Calculations on the reaction O-SiMe2(NMe2)* + H2O → O-SiMe2(OH)* + HNMe2 (co-reactant's ligand exchange; following O-H* + SiMe2(NMe2)2 → O-SiMe2(NMe2)* + HNMe2; the grafted Si is bonded to one O of the surface) on amorphous SiO2 with 4.1 OH per nm² (1.45 nm² cell) with ωB97M-V//r2SCAN+rVV10 (remark: r2SCAN+rVV10 missed its lab check on barriers; a higher saddle may lie on the way; one patch of a glass that a learned potential made; the saddle covers only a later part of the step) yield a surface reaction barrier from the adsorbed reactant, E$_{act}$ of 0.68 eV, an E$_{TS}$ relative to separated reactants of 0.15 eV, an activation energy of the reverse reaction starting from the adsorbed products of 0.94 eV and an energetic span of the reaction path, desorption included (largest rise from any state to a later one) of 0.69 eV.

With ωB97M-V//r2SCAN+rVV10 with a CCSD(T) cluster correction, we obtain for the reaction N-H* + SiH3(NSi2H6) → N-SiH2(NSi2H6)* + H2 (first ligand exchange) on β-phase Si$_3$N$_4$(0001) with surface group densities of 6.0 nm⁻² (NH$_2$) and 6.0 nm⁻² (NH) (A = 1.50 nm² per surface cell) (remark: r2SCAN+rVV10 missed its lab check on barriers) a surface reaction barrier from the adsorbed reactant, E$_{act}$ of 1.49 eV, an E$_{TS}$ relative to separated reactants of 0.95 eV and an activation energy of the reverse reaction starting from the adsorbed products of 1.70 eV.

Calculations on the etch step F2(g) → F (on a further Si and a further Si) + F (on its neighbour Si), with the surface's Si-Si parted (the first reaction of F2 near the Ge-Si back bond of (*Si)2(*SiH)GeH; Ge in place of the reacting Si atom) on Si(100)-(2×1):H with one H on each dimer atom (surface area of 1.18 nm² per cell) with r2SCAN+rVV10 (remark: this method missed its lab check on barriers; another bond may react more easily; no saddle was found) yield a forward activation energy, relative to the initial state (IS) of 0.00 eV.

Calculations on the reaction [C4H9O3P]H* + MoF6 → [C4H9O3P]MoF5* + HF at a full inhibitor layer of butylphosphonic acid (bound by BuPO3H2 → PC4H10O3* + ½ H2; 5.6 per nm²) on clean TiN (100) facet (A = 1.78 nm² per cell) with optB88-vdW//r2SCAN+rVV10 (remark: not checked against measurements; from a constrained structure, not a true saddle; its electronic state is in doubt; the adsorbed precursor is ionized, so this holds only at about one per cell) yield an E$_{TS}$ − E$_{IS}$, with the adsorbed state as initial state (IS) of 4.44 eV.

With ωB97M-V//r2SCAN+rVV10 with a CCSD(T) cluster correction, we obtain for the reaction Si-H* + BCl3 → Si-BCl2* + HCl (ligand exchange on a hydrogen-ended surface) on H/Si$_{0.5}$Ge$_{0.5}$(100)-(2×1) with 1 H on every dimer atom (A = 1.22 nm² per surface cell) (remark: not checked against measurements; one random arrangement of the alloy) a surface reaction barrier from the adsorbed reactant, E$_{act}$ of 1.72 eV, an E$_{TS}$ relative to separated reactants of 1.38 eV, an activation energy of the reverse reaction starting from the adsorbed products of 1.08 eV and an energetic span of the reaction path, desorption included (largest rise from any state to a later one) of 1.72 eV.

With r2SCAN+rVV10, we obtain for the etch step *Hf + *NH2 + HF(g) → *Hf-F + NH3(g) (HF turning NH2 into NH3) on aminated monoclinic HfO2(001), with 3.8 bridging NH2 and 3.8 bridging OH per nm² (1.06 nm² cell) (remark: not checked against measurements; no saddle was found; the barrier from the intact adsorbed state is unknown; the surface is metastable, as it has a lower form) a forward activation energy, relative to the initial state (IS) of 0.00 eV.

With r2SCAN+rVV10, we obtain for the etch step COF2(g) → COF (on 1 O and 2 Sr) + F (on 3 Sr and 1 Ti) (COF2 breaking its C-F bond) on SrTiO$_3$(001) (tetragonal phase, SrO termination, no adsorbates) (surface area of 1.21 nm² per cell) (remark: not checked against measurements; no saddle was found) a forward activation energy, relative to the initial state (IS) of 0.00 eV.

With rev-vdW-DF2//r2SCAN+rVV10, we obtain for the reaction C2H2(g) → C2H2* (addition to dangling bonds; one C atom bonds to each site) at the two atoms of one dimer (bare Ge and bare Ge) on clean Ge(001) 2×1 (A = 2.56 nm² per surface cell) (remark: r2SCAN+rVV10 missed its lab check on barriers) a surface reaction barrier from the adsorbed reactant, E$_{act}$ of 0.22 eV, an E$_{TS}$ relative to separated reactants of -0.19 eV and a ΔE‡_rev of 1.45 eV.